LAK run on O_i in a TiN(001)/a-HfO2/TiN(001) stack with 5.2 extra O atoms/nm², 1.5 Å from the terminating plane of the electrode at interface 1, density per area 8.6×10¹³ cm⁻² (remark: one site in one model; includes another atom's leaving its site; includes a wider rearrangement of the stack; not checked against measurements) finished: E_form (E_F = electrode Fermi level, μ referenced to molecular O2) = -1.80 eV
r²SCAN run on F on O's site in a stack of amorphous HfO2 and amorphous SiO2 between TiN(001) electrodes with 1.7 more O per nm², 11.0 Å from the electrode's outer plane at interface 1 (with the amorphous HfO2) and 1.2 Å from the boundary between the oxides, in the amorphous HfO2, at a site bonded to 3 Hf, 8.6×10¹³ per cm² (remark: one site in one model; includes a wider rearrangement of the stack; a lone defect's would differ; not checked against measurements) finished: E_f(E_F,electrode) relative to molecular F2 and molecular O2 = 0.96 eV
HSE run on interstitial H in a stack of amorphous SiO2 between Ru(0001) electrodes with 1.1 more O per nm², 1.1 Å from the electrode's outer plane at interface 1, 10.5×10¹³ per cm² (remark: one site in one model; run without spin; not checked against measurements) finished: E_form (E_F = electrode Fermi level, μ referenced to molecular H2) = -0.75 eV
GGA-PBEsol run on V_N in a monoclinic-HfO2(001) stack between TaN(001) electrodes, within the electrode, d = 4.2 Å from interface 1, site with 6 Ta bonds, 7.5×10¹³ cm^-2 (remark: one site in one model; not checked against measurements) finished: E_form (E_F = electrode Fermi level, μ referenced to molecular N2) = 1.71 eV
GGA-PBEsol run on F_O in an amorphous-ZrO2 stack with TiN(001) electrodes on both sides, site coordinated to 1 Ti and 3 Zr, 2.0 Å from the electrode's surface plane at interface 1, 8.6×10¹³ cm⁻² (remark: one site in one model; includes another atom's leaving its site; includes a wider rearrangement of the stack; not checked against measurements) finished: E_f(E_F,electrode) relative to molecular F2 and molecular O2 = -0.63 eV
HSE run on substitutional oxygen on the nitrogen site in an orthorhombic Hf0.5Zr0.5O2 capacitor with TiN(111) top and bottom electrodes, within the electrode, d = 1.2 Å from interface 1, site with 6 Ti bonds, 6.3×10¹³ cm^-2 (remark: one site in one model; run without spin; not checked against measurements) finished: E_f(E_F,electrode) relative to molecular O2 and molecular N2 = -1.13 eV
LAK run on O vacancy in an W(110)–m-HfO2(010)–W(110) sandwich containing 5.6 surplus O atoms per nm², monoclinic HfO2 region, 7.3 Å away from the last atomic plane of the electrode at interface 2, bonded to 3×Hf, 9.4×10¹³ cm⁻² (remark: one site in one model; not checked against measurements) finished: E_form (E_F = electrode Fermi level, μ referenced to molecular O2) = 6.66 eV, E_scav(O), this site → interstitial in the electrode interior (negative = exothermic) = 7.32 eV, relocation energy of oxygen from this site to the nearest interface (negative if favorable) = 2.82 eV
r²SCAN run on V_O defect in a stack of a-Al2O3 sandwiched between W(110) electrodes, site coordinated to 1 Al and 3 W, 1.4 Å from the electrode's surface plane at interface 1, 8.8×10¹³ cm⁻² (remark: one site in one model; not checked against measurements) finished: E_form (E_F = electrode Fermi level, μ referenced to molecular O2) = 4.50 eV, E_scav(O), this site → interstitial in the electrode interior (negative = exothermic) = 4.80 eV
HSE run on C on O's site in a stack of amorphous HfO2 between Ru(0001) electrodes, 1.3 Å from the electrode's outer plane at interface 1, at a site bonded to 3 Hf + 1 Ru, 10.5×10¹³ per cm² (remark: one site in one model; the defect moves or rebonds away from this site; includes another atom's leaving its site; includes a wider rearrangement of the stack; its own relaxation would lower it; run without spin; not checked against measurements) finished: formation energy at the electrode Fermi level, referenced to graphite and molecular O2 = 3.35 eV
LAK run on interstitial H in a stack of amorphous Al2O3 between TiN(001) electrodes with 5.2 more O per nm², 2.5 Å from the electrode's outer plane at interface 1, 8.6×10¹³ per cm² (remark: one site in one model; not checked against measurements) finished: E_form (E_F = electrode Fermi level, μ referenced to molecular H2) = -0.04 eV
HSE run on Cl on O's site in a stack of monoclinic HfO2(001) between Ti3AlC(001) electrodes, 8.8 Å from the electrode's outer plane at interface 1, in the monoclinic HfO2, at a site bonded to 3 Hf, 7.5×10¹³ per cm² (remark: one site in one model; run without spin; not checked against measurements) finished: E_f(E_F,electrode) relative to molecular Cl2 and molecular O2 = 5.60 eV
GGA-PBEsol run on La on Mo's site in a stack of amorphous SiO2 between Mo(110) electrodes with 1.8 more O per nm², 1.6 Å from the electrode's outer plane at interface 1, at a site bonded to 6 Mo + 2 O, 8.9×10¹³ per cm² (remark: one site in one model; the defect moves or rebonds away from this site; includes a wider rearrangement of the stack; not checked against measurements) finished: formation energy at the electrode's Fermi level (against double hcp La and bcc Mo) = -1.87 eV